Simulation summary

Within DFT-r2SCAN, RbCa2Mo2ReO12 (P2/c) is found to have an E_f of -2.49 eV per atom.